First-principles data

TM predicts that AgAuMg<sub>2</sub> (110) in Fm-3m, #225 (13.9 Å film) (remark: doubtful: it includes the strain energy of another functional's geometry) has a surface energy γ of 1.13 J/m².

DFT-PBEsol gives Co substituting for Al (site 2 of 2) in D022 NbAl3 in I4/mmm (1 in 27) (remark: doubtful) a total spin moment per cell of 1.176 μ_B.